Q: What does r²SCAN give for SrPtGe in Pnma?
A: The rigidity modulus is 29 GPa and the Young's modulus (Y) is 79 GPa.

Q: What does r²SCAN give for MnAg2SiSe4 in Pc?
A: The rigidity modulus is 14 GPa and the Young's modulus (Y) is 38 GPa.

Task: estimate the r²SCAN result for a (332)-oriented dihafnium silicide surface in I4/mcm.
Answer: specific surface energy 2.4 J m-2

Q: What does HSE06 give for Au2Sc7Te2 in Imm2?
A: The total magnetic moment per atom is 0.0 μB per atom.

Q: What does r²SCAN give for a (100)-oriented dipalladium silicide surface in I4/mmm?
A: The work function is 4.8 eV.
As measured, Pd2Si (P-62m) has a work function of 5.1 eV.

Task: estimate the r²SCAN result for Zn3MoN4 in Pmn21.
Answer: compression modulus 160 GPa

Task: estimate the Boltzmann equation in r2SCAN result for MgNaSb in P4/nmm.
Answer: relative coherence contribution to the lattice thermal conductivity at 300 K (BTE, r2SCAN) 3.78 %, κ_lat anisotropy (most conductive over least conductive direction) at T = 300 K in r2SCAN with a dispersion correction 1.7, lowest directional κL at 300 K (r2SCAN+vdW) 1.66 W m⁻¹ K⁻¹, r2SCAN+vdW average phonon linewidth-to-frequency ratio at 300 K 3.7 % and average lattice thermal conductivity at 300 K (r2SCAN, dispersion-corrected for layered and chain structures) 2.44 W m⁻¹ K⁻¹

Task: estimate the r²SCAN result for RuPrSi in Pnma (remark: 4f moments left out).
Answer: total magnetic moment per atom 0.0 μB per atom

Q: What does r²SCAN give for the (010) surface of Sr2Zn3(PO4)2(TeO3)2 in P21/c?
A: The ionization energy is 6.1 eV.

Q: What does r2SCAN with independent particles and HSE06's gap, at long wavelengths give for Ag2Al2TeSe3 in C2?
A: The long-wavelength birefringence in the independent-particle approximation is 0.071 and the static refractive index in the independent-particle approximation is 2.51.

Q: What does r²SCAN give for a (001)-oriented Ga9Cu2Y3 surface in Immm?
A: The specific surface energy is 1.1 J m-2.

Q: What does phonons alone in r2SCAN, at 300 K give for RuNi6Ca3B2 in Cm (spin-orbit: if heavy)?
A: The phonon contribution to the electrical resistivity at 300 K at the r2SCAN level, with any spin-orbit coupling (SOC) correction included is 58.99 micro-ohm cm and the r2SCAN electron mean free path at 300 K, including any spin-orbit correction is 3.3 nm.